Simulation summary

1. Cu<sub>2</sub>Ti<sub>3</sub> (I4/mmm, tetragonal), (110) surface, 6.5 Å film: HISS theoretical band gap 0.00 eV
2. Sr2Pt3Zn6 (P-62m), (10-10) surface, 20.0 Å film: DFT (r2SCAN) theoretical band gap 0.00 eV
3. MnV₄PtC₂ (#71): DFT (PBEsol) theoretical band gap 0.00 eV
4. Mo<sub>3</sub>W<sub>2</sub>Nb (Cmmm, orthorhombic), (010) surface, 19.0 Å film: hybrid DFT (HSE06) theoretical band gap 0.00 eV
5. BiSeI (bismuth selenoiodide) (P2<sub>1</sub>/m, monoclinic), atomically thin sheet, 1 layer: HSE06+D3 theoretical band gap 2.17 eV; vs experiment: bulk BiSeI (Pnma): optical gap = 1.3 eV (light polarised E parallel to c)
6. Al<sub>3</sub>Fe<sub>4</sub>Mn (P4/mmm, tetragonal): PBEsol+DMFT theoretical band gap 0.00 eV
7. Sn<sub>2</sub>Pt<sub>4</sub>YCa (P-6m2, hexagonal), (11-20) surface, 9.0 Å film: r2SCAN+SOC theoretical band gap 0.00 eV
8. Hg<sub>2</sub>CdS<sub>3</sub> (Imm2, orthorhombic), (100) surface, 12.4 Å film: HISS theoretical band gap 1.93 eV
9. CuPd<sub>2</sub>CaSrGe<sub>3</sub> (P1, triclinic): vdW-DF2 theoretical band gap 0.00 eV
10. Ag<sub>4</sub>La (Cmcm, orthorhombic): SOGGA theoretical band gap 0.00 eV
11. Co<sub>4</sub>AuNa<sub>3</sub>O<sub>8</sub> (Imm2, orthorhombic): DSH theoretical band gap 3.08 eV
12. MoFeO₄Cl (P4/nmm), two-dimensional crystal, number of layers: 1: hybrid DFT (HSE06) (remark: not the ground state) theoretical band gap 3.09 eV